{"compound": "hexagonal LaZn5(10-10)/tetragonal XeF2(101) junction", "method": "r²SCAN+rVV10", "shortest distance across [Å]": 1.94}
{"compound": "film of TiCu2Al on ZnO(000-1)", "method": "r²SCAN", "interface energy [J/m²]": -1.95}
{"compound": "Ca(111)/HfSi(210) stack", "method": "r²SCAN+rVV10", "remark": "this method failed its lab check", "work of separation [J/m²]": 1.77, "work of adhesion (at most twice the metal's surface energy) [J/m²]": 1.12, "contact angle [degrees]": 0}
{"compound": "tetragonal NbP(103)/eulytine-type Bi4Ge3O12(110)", "method": "r²SCAN+rVV10 with HSE06 band edges", "remark": "this method failed a lab check: a barrier's change between two metals on one substrate", "hole barrier [eV]": 2.78}
{"compound": "film of TiPt8 on SiGe(100)", "method": "r²SCAN", "interface energy [J/m²]": -1.77}
{"compound": "KTa0.25Nb0.75O3–BiInO3 heterointerface, coherently strained to (001)-oriented BiInO3", "method": "a dielectric-dependent hybrid+SOC", "remark": "this method failed a lab check: barrier for electrons", "electron barrier from the first layer into the second [eV]": 0.944}
{"compound": "face-centered cubic Au(111)/orthorhombic SrCaGe(100) junction", "method": "r²SCAN+rVV10", "remark": "this method failed a lab check: work of separation", "work of separation [J/m²]": 1.87}
{"compound": "In0.0625Al0.9375Sb/InAs on InAs(001)", "method": "HSE06+SOC", "electron barrier from the first layer into the second [eV]": -1.355, "hole barrier from the first layer into the second [eV]": 0.289, "calculated first layer's gap [eV]": 1.366, "calculated second layer's gap [eV]": 0.300}